First-principles data

Formula, Space group, Functional, Result, experimental value
La6Si4I5, Amm2, r2SCAN+rVV10, volume per atom 33.5 Å³ per atom, -
CaTl3, Pm-3m, DFT-r2SCAN, computed band gap Eg 0.00 eV, "band gap 0 eV (a metal, no gap)"